## T-phase (P42/nmc) Hf0.5Zr0.5O2 (100) film with 8 layers of metal ions and vacuum on both sides, indexed on a 3.6 × 3.6 × 5.2 Å cell, Hf and Zr in alternate planes, at -1.5% biaxial strain, bare
r2SCAN+rVV10 results
remark: not checked against measurements; the film left that phase as it relaxed, and what it became depends on the search
mean cation–O bond length for 3-coordinate O at the surface: 2.13 Å
average net atomic charge (Bader) of surface oxygen with 3 cation neighbors: -1.31 e

## freestanding (111)-oriented cubic Fm-3m HfO2 thin film with a thickness of 5 cation layers, bare, held to its symmetry
r2SCAN+rVV10 results
remark: not checked against measurements; keeps its phase only while its symmetry is held
mean cation–O bond length for 3-coordinate O at the surface: 2.20 Å
average net atomic charge (Bader) of surface oxygen with 3 cation neighbors: -1.35 e
mean cation–O bond length for 4-coordinate O at the surface: 2.17 Å
average net atomic charge (Bader) of surface oxygen with 4 cation neighbors: -1.35 e

## isolated slab with 5 metal-atom layers built from bulk P21/c ZrO2 in the (111) orientation, with 5 H2O taken up on each face per 49 Å² cell
r2SCAN+rVV10 results
remark: not checked against measurements
mean cation–O bond length for 3-coordinate O at the surface: 2.12 Å
average net atomic charge (Bader) of surface oxygen with 3 cation neighbors: -1.31 e
mean cation–O bond length for 4-coordinate O at the surface: 2.19 Å
average net atomic charge (Bader) of surface oxygen with 4 cation neighbors: -1.36 e
average bond length of surface OH bonded to 1 metal atom: 2.17 Å
mean net Bader charge of OH attached to 1 cation at the surface: -0.69 e